Simulation summary

hexagonal CaCoOS in P6_3mc by r²SCAN → √⟨u²⟩ per Cartesian component for Ca at 0 K 0.051 Å, √⟨u²⟩ per Cartesian component for Co at 0 K 0.045 Å, √⟨u²⟩ per Cartesian component for O at 0 K 0.059 Å, √⟨u²⟩ per Cartesian component for S at 0 K 0.051 Å
tetragonal BaO4SrTi in I4mm by r²SCAN → √⟨u²⟩ per Cartesian component for Ba at 0 K 0.034 Å, √⟨u²⟩ per Cartesian component for Sr at 0 K 0.042 Å, √⟨u²⟩ per Cartesian component for Ti at 0 K 0.040 Å, √⟨u²⟩ per Cartesian component for O at 0 K 0.061 Å
monoclinic CoO7P2Zn in P2_1/c by r2SCAN+U → √⟨u²⟩ per Cartesian component for Zn at 0 K 0.043 Å, √⟨u²⟩ per Cartesian component for Co at 0 K 0.042 Å, √⟨u²⟩ per Cartesian component for P at 0 K 0.039 Å, √⟨u²⟩ per Cartesian component for O at 0 K 0.057 Å
MgGa2Se2S2 in R-3m by r2SCAN+rVV10 → √⟨u²⟩ per Cartesian component for Mg at 0 K 0.060 Å, √⟨u²⟩ per Cartesian component for Ga at 0 K 0.044 Å, √⟨u²⟩ per Cartesian component for Se at 0 K 0.042 Å, √⟨u²⟩ per Cartesian component for S at 0 K 0.053 Å
cubic Co3O4 in Fd-3m by r2SCAN+U → √⟨u²⟩ per Cartesian component for Co at 0 K 0.034 Å, √⟨u²⟩ per Cartesian component for O at 0 K 0.048 Å
monoclinic AsFeO4 by r2SCAN+U → √⟨u²⟩ per Cartesian component for Fe at 0 K 0.040 Å, √⟨u²⟩ per Cartesian component for As at 0 K 0.035 Å, √⟨u²⟩ per Cartesian component for O at 0 K 0.061 Å
trigonal F6Mg2Mn in P-31m by r2SCAN+U → √⟨u²⟩ per Cartesian component for Mg at 0 K 0.051 Å, √⟨u²⟩ per Cartesian component for Mn at 0 K 0.044 Å, √⟨u²⟩ per Cartesian component for F at 0 K 0.060 Å
ScCu2 in I4/mmm by r²SCAN → √⟨u²⟩ per Cartesian component for Sc at 0 K 0.044 Å, √⟨u²⟩ per Cartesian component for Cu at 0 K 0.048 Å
orthorhombic P3SiSn in Pnma by r²SCAN → √⟨u²⟩ per Cartesian component for Sn at 0 K 0.042 Å, √⟨u²⟩ per Cartesian component for Si at 0 K 0.050 Å, √⟨u²⟩ per Cartesian component for P at 0 K 0.051 Å
monoclinic BaClN3 in P2_1/m by r²SCAN → √⟨u²⟩ per Cartesian component for Ba at 0 K 0.040 Å, √⟨u²⟩ per Cartesian component for N at 0 K 0.070 Å, √⟨u²⟩ per Cartesian component for Cl at 0 K 0.059 Å
YbClF in P4/nmm by r²SCAN → √⟨u²⟩ per Cartesian component for Yb at 0 K 0.035 Å, √⟨u²⟩ per Cartesian component for Cl at 0 K 0.055 Å, √⟨u²⟩ per Cartesian component for F at 0 K 0.060 Å
monoclinic CuMnO8P2 in P2_1/m by r2SCAN+U → √⟨u²⟩ per Cartesian component for Cu at 0 K 0.041 Å, √⟨u²⟩ per Cartesian component for Mn at 0 K 0.044 Å, √⟨u²⟩ per Cartesian component for P at 0 K 0.041 Å, √⟨u²⟩ per Cartesian component for O at 0 K 0.059 Å
orthorhombic F4MnV in Cmmm by r2SCAN+U → √⟨u²⟩ per Cartesian component for Mn at 0 K 0.045 Å, √⟨u²⟩ per Cartesian component for V at 0 K 0.042 Å, √⟨u²⟩ per Cartesian component for F at 0 K 0.065 Å
orthorhombic Co3O8V2 in Cmc2_1 by r2SCAN+U → √⟨u²⟩ per Cartesian component for Co at 0 K 0.041 Å, √⟨u²⟩ per Cartesian component for V at 0 K 0.037 Å, √⟨u²⟩ per Cartesian component for O at 0 K 0.057 Å
rhombohedral F3O3Ru2 in R-3 by r²SCAN → √⟨u²⟩ per Cartesian component for Ru at 0 K 0.031 Å, √⟨u²⟩ per Cartesian component for O at 0 K 0.058 Å, √⟨u²⟩ per Cartesian component for F at 0 K 0.061 Å
orthorhombic CaCo2F8Zn in Cmmm by r2SCAN+U → √⟨u²⟩ per Cartesian component for Ca at 0 K 0.050 Å, √⟨u²⟩ per Cartesian component for Zn at 0 K 0.043 Å, √⟨u²⟩ per Cartesian component for Co at 0 K 0.042 Å, √⟨u²⟩ per Cartesian component for F at 0 K 0.067 Å
tetragonal Ni4W in I4/m by r²SCAN → √⟨u²⟩ per Cartesian component for W at 0 K 0.027 Å, √⟨u²⟩ per Cartesian component for Ni at 0 K 0.038 Å
orthorhombic Ba2Sn in Pnma by r²SCAN → √⟨u²⟩ per Cartesian component for Ba at 0 K 0.047 Å, √⟨u²⟩ per Cartesian component for Sn at 0 K 0.046 Å
cubic CoGeMnRh in F-43m by r²SCAN → √⟨u²⟩ per Cartesian component for Mn at 0 K 0.039 Å, √⟨u²⟩ per Cartesian component for Co at 0 K 0.040 Å, √⟨u²⟩ per Cartesian component for Rh at 0 K 0.034 Å, √⟨u²⟩ per Cartesian component for Ge at 0 K 0.038 Å
LuO3Ti perovskite by r2SCAN+U → √⟨u²⟩ per Cartesian component for Lu at 0 K 0.031 Å, √⟨u²⟩ per Cartesian component for Ti at 0 K 0.037 Å, √⟨u²⟩ per Cartesian component for O at 0 K 0.055 Å
Hg3Te2Br2 in I213 by r2SCAN+rVV10 → √⟨u²⟩ per Cartesian component for Hg at 0 K 0.050 Å, √⟨u²⟩ per Cartesian component for Te at 0 K 0.044 Å, √⟨u²⟩ per Cartesian component for Br at 0 K 0.057 Å
cubic Cl6PtTl2 in Fm-3m by r2SCAN+rVV10 → √⟨u²⟩ per Cartesian component for Tl at 0 K 0.049 Å, √⟨u²⟩ per Cartesian component for Pt at 0 K 0.033 Å, √⟨u²⟩ per Cartesian component for Cl at 0 K 0.062 Å
rhombohedral O3Y2 in R-3c by r²SCAN → √⟨u²⟩ per Cartesian component for Y at 0 K 0.035 Å, √⟨u²⟩ per Cartesian component for O at 0 K 0.056 Å
trigonal AsMgO6Sb in P-31c by r²SCAN → √⟨u²⟩ per Cartesian component for Mg at 0 K 0.054 Å, √⟨u²⟩ per Cartesian component for Sb at 0 K 0.029 Å, √⟨u²⟩ per Cartesian component for As at 0 K 0.032 Å, √⟨u²⟩ per Cartesian component for O at 0 K 0.051 Å